compound  space group  system  functional  remark  result
gallium zinc oxide (amorphous, 1 Ga per 2 Zn)  -  Zn atom (neighbours O at 1.92, 2.05, 2.10 and 2.12 Å; nearest metal Ga at 2.76 Å; 2.42 Å from the defect) at an O vacancy (charge +2; the missing O was bonded to 2 Ga and 2 Zn; nearest metals Ga at 2.1 Å, Zn at 2.4 Å, Zn at 2.8 Å, Ga at 3.0 Å and Zn at 3.4 Å)  r²SCAN ΔSCF  not checked against measurements; a learned potential made the glass; includes a lasting rearrangement of the glass; without the cell's charged background, about 0.2 eV higher per unit of positive charge  Zn 2p core-level binding energy shift relative to the Zn average in the defect-free film 0.54 eV
indium gallium oxide (amorphous, 2 In per 1 Ga)  -  Ga atom (bonded to 4 O at 1.81 to 1.88 Å) (the higher in coupling of 2 such), defect-free, melt-quenched sample 1  LAK on r²SCAN geometries  such values missed their lab check; a learned potential made the glass  C_Q(⁷¹Ga) 25.7 MHz
clean Ru(0001) surface  -  reaction Ru(tmm)(CO)3 → C7H5O3Ru* + H* (by C-H scission; Ru(tmm)(CO)3 = tricarbonyl(trimethylenemethane)ruthenium) at a full inhibitor layer of 3-hexyne (bound by hexyne → C6H9* + ½ H2; 3.2 per nm²), A = 1.57 nm² per cell  rev-vdW-DF2//r²SCAN+rVV10  not checked against measurements; the inhibitors move aside, over an unknown barrier  transition-state level, with the zero of energy at the separated reactants 1.72 eV; transition-state energy relative to the adsorbed state 2.06 eV; shift of the transition-state energy by the inhibitor, inhibited less uninhibited surface, each at its best site 4.75 eV; reaction energy from the separated reactants to the adsorbed products 0.87 eV
Cr-doped m-Hf0.5Zr0.5O2 (P21/c), 12.5 cat% Cr, with 3.12% compensating O vacancies  -  cell and ions relaxed to zero stress, single Hf14Zr14Cr4O62 SQS cell  r²SCAN+rVV10  -  effective coordination number (ECN) of Cr 5.4; mean bond length of chromium atoms 1.993 angstrom; effective coordination number (ECN) of Hf 6.5; mean bond length of hafnium atoms 2.116 angstrom; effective coordination number (ECN) of Zr 6.6; mean bond length of zirconium atoms 2.134 angstrom
CH3CH(CH3)NCHCNCH(CH3)CH3 loss from surface-bound Co(CH3CH(CH3)NCHCNCH(CH3)CH3), with both fragments remaining adsorbed, on Co/Si-terminated CoSi(100)  -  -  optB88-vdW//rev-vdW-DF2  the same calculation in rev-vdW-DF2 missed its lab check  energy barrier for the surface reaction from the adsorbed initial state 1.09 eV
Al5Mo  R-3c  r2SCAN structure  HSE06 hybrid DFT  -  G/A (ballistic) across (0001) 0.370 ×10¹⁵ S/m²; G/A (ballistic) across (10-10) 0.339 ×10¹⁵ S/m²; G/A (ballistic) across (11-20) 0.334 ×10¹⁵ S/m²; G/A (ballistic) across (10-11) 0.341 ×10¹⁵ S/m²
gas-phase dissociative ionization e⁻ + InMe2(O2CH) → InMe2⁺ + O2CH + 2 e⁻  -  -  r²SCAN-D4//ωB97X-D3(BJ)  not checked against measurements  thermochemical threshold Eth(0 K) 10.27 eV
pristine monoclinic HfO2(-111)  -  N atom (in C9H24HfN3; bonded to 2 C and Hf, and to Hf of the surface; one of 2 alike) of the adsorbed product of the step Hf(NEtMe)4 → Hf(NEtMe)3* + NEtMe*, surface concentration Γ = 0.76 nm⁻²  r²SCAN on r²SCAN+rVV10 geometries  the product may have lower forms  Bader charge on N in the ground state -1.32 e; Bader atomic charge q(N) in the core-hole final state, hole charge counted -1.22 e; number of electrons gained by the adsorbate on core-hole formation from Bader analysis, which overestimates the charge transfer 0.23; range of initial-state N 1s core-level shifts among like atoms (max − min) 0.27 eV
a-SiO2 slab with 4.1 surface OH per nm²  -  B2H6 adsorbed, A = 1.45 nm² per cell  rev-vdW-DF2//r²SCAN+rVV10  not checked against measurements; one patch of a glass that a learned potential made; the slab has a lower form  molecular E_ads, negative for exothermic adsorption -0.39 eV
bromine-covered silicon (001) 2×1 surface  -  reaction H2(g) + Br* → H* + HBr(g) (exchange with a surface group; the two bonds swap partners) at a surface Si atom, A = 2.36 nm² per surface cell  r²SCAN+rVV10  -  TS distance between the H and Si atoms that become bonded 1.69 angstrom; TS distance between the H and Br atoms that become bonded 1.87 angstrom; transition-state interatomic distance of the H–H bond broken in the reaction 0.90 angstrom; R(Si-Br) in the transition-state geometry, bond broken 2.85 angstrom; lower bound on the imaginary frequency of the transition state 517 cm-1
amorphous In-Ga oxide (In:Ga = 3:1)  -  O atom (of those within 4 Å) whose 1s level changes most at an O vacancy (charge +2)  LAK with a full core hole on r²SCAN geometries  such values missed their lab check; a learned potential made the glass; some sites include a lasting rearrangement of the glass  intensity-weighted mean energy of the O K-edge absorption from 528 to 548 eV, averaged over the 4 sites bonded to 3 indium and 1 gallium atoms, with 1 eV broadening and calibration to the measured peak of ZnO 538.35 eV; center of gravity of the O K-edge absorption from 528 to 548 eV (mean of the 4 sites coordinated to 4 In, 1 eV broadening, energy scale calibrated to the measured ZnO peak) 538.13 eV; O K-edge onset shift relative to the same atom without the defect, averaged over 16 sites -0.12 eV; defect-induced shift of the O K-edge XAS onset for the same atom (lowest of 16 sites) -0.78 eV; displacement of the oxygen K-edge absorption threshold energy from the same atom's defect-free value, maximum over 16 sites 0.31 eV; spread (1 s.d.) of the X-ray absorption onset shift at the oxygen K edge among 16 sites 0.26 eV
a free-standing (001) film of 6 cation layers cut from polar orthorhombic (Pca21) Hf0.5Zr0.5O2  -  polar axis c, Hf and Zr in alternate planes, with 1 H2O taken up on each face and 1 × (H⁺ taken off on the positive face and H⁺ added on the negative face) per 26 Å² cell  HSE06 on r²SCAN+rVV10 geometries  not checked against measurements; rough, as the bare film leaves this phase  H2O adsorption energy per cell relative to the bare film (negative = favorable) -2.375 eV
two-atom system of uncharged Ca and Br in free space  -  energies in the center-of-mass system, classical scattering by the repulsive branch of the lowest state identified  scalar-relativistic Hartree-Fock  not checked against measurements  momentum transfer cross-section σmt at a collision energy of 100 eV 4.39 Å²; momentum transfer cross-section σmt at a collision energy of 300 eV 2.50 Å²; momentum transfer cross-section σmt at a collision energy of 1000 eV 1.19 Å²; momentum transfer cross-section σmt at a collision energy of 3000 eV 0.579 Å²
the reaction C2H2* → CHC* + H* on W(110)  -  -  r²SCAN+rVV10//rev-vdW-DF2  the same calculation in rev-vdW-DF2 missed its lab check  energy barrier for the surface reaction from the adsorbed initial state 1.22 eV; apparent activation barrier, referenced to the gas-phase reactant -3.80 eV
fluorinated wurtzite ZnO (10-10) surface with an F coverage of 11.9 nm⁻²  -  ligand transfer F* + SiHCl(CH3)2 → Cl* + SiHF(CH3)2, which hands Cl to a top Zn atom (originally bonded to 4 F and 1 O), surface area of 1.34 nm² per cell  r²SCAN+rVV10  this method missed its lab check on barriers; a lower path may exist; the surface is metastable, as it has a lower form  intrinsic barrier from the adsorbed state 0.52 eV; relative energy of the transition state, with the separated reactants as zero -0.11 eV; Ea,rev (from the adsorbed products) 0.97 eV; overall energy barrier, desorption included (largest energy rise from any state to any later state) 0.52 eV
gaseous TiF3  -  name: titanium trifluoride  PBE0-D3(BJ)//ωB97X-D3(BJ)  not checked against measurements  adiabatic IP 9.37 eV; vertical electron affinity (VEA) 0.77 eV; adiabatic electron affinity 0.89 eV; vertical detachment energy of the anion 1.13 eV